Computed values

- Hf3GeO8 (Cm): PBEsol mean distance d$_{avg}$ of the 6 nearest atoms from the Hf site 2.063 Å